DFT results

transition-state theory with Eckart tunneling on ωB97M-V//ωB97X-D3(BJ) gives the gas-phase silylation Sn(N(CH3)2)4 + SiH4 → Sn(N(CH3)2)3(SiH3) + HN(CH3)2 (remark: not checked against measurements) a log10 k at 100 °C (high-pressure limit, k in cm³ molecule⁻¹ s⁻¹) of -28.7, a log10 k at 200 °C (high-pressure limit, k in cm³ molecule⁻¹ s⁻¹) of -25.2, a log10 k at 300 °C (high-pressure limit, k in cm³ molecule⁻¹ s⁻¹) of -22.9 and a log10 k at 400 °C (high-pressure limit, k in cm³ molecule⁻¹ s⁻¹) of -21.2.
transition-state theory with Eckart tunneling on ωB97M-V//ωB97X-D3(BJ) gives the vapor-phase silylation Rh(acac)(1,5-cod) + SiHCl3 → Rh(SiCl3)(1,5-cod) + Hacac (Hacac: acetylacetone (enol), acac: acetylacetonate, cod: 1,5-cyclooctadiene) (remark: not checked against measurements) a log10 k at 100 °C (high-pressure limit, k in cm³ molecule⁻¹ s⁻¹) of -24.2, a log10 k at 200 °C (high-pressure limit, k in cm³ molecule⁻¹ s⁻¹) of -22.2, a log10 k at 300 °C (high-pressure limit, k in cm³ molecule⁻¹ s⁻¹) of -20.9 and a log10 k at 400 °C (high-pressure limit, k in cm³ molecule⁻¹ s⁻¹) of -20.0.
transition-state theory with Eckart tunneling on r2SCAN-D4//ωB97X-D3(BJ) gives the gas-phase oxidative addition of Si2H6 to IrH(PF3)3 to form IrH(SiH3)2(PF3)3 (remark: the same calculation in ωB97M-V missed its lab check on rates; overstated, as the saddle lies below the reactants; may be far slower at low pressure) a log10 k at 100 °C (high-pressure limit, k in cm³ molecule⁻¹ s⁻¹) of -14.6, a log10 k at 200 °C (high-pressure limit, k in cm³ molecule⁻¹ s⁻¹) of -14.7, a log10 k at 300 °C (high-pressure limit, k in cm³ molecule⁻¹ s⁻¹) of -14.8 and a log10 k at 400 °C (high-pressure limit, k in cm³ molecule⁻¹ s⁻¹) of -14.9.
transition-state theory with Eckart tunneling on r2SCAN-D4//ωB97X-D3(BJ) gives the gas-phase ligand exchange TaHI4 + SiH4 → TaH2I3 + SiH3I (remark: not checked against measurements) a log10 k at 100 °C (high-pressure limit, k in cm³ molecule⁻¹ s⁻¹) of -25.8, a log10 k at 200 °C (high-pressure limit, k in cm³ molecule⁻¹ s⁻¹) of -23.2, a log10 k at 300 °C (high-pressure limit, k in cm³ molecule⁻¹ s⁻¹) of -21.4 and a log10 k at 400 °C (high-pressure limit, k in cm³ molecule⁻¹ s⁻¹) of -20.2.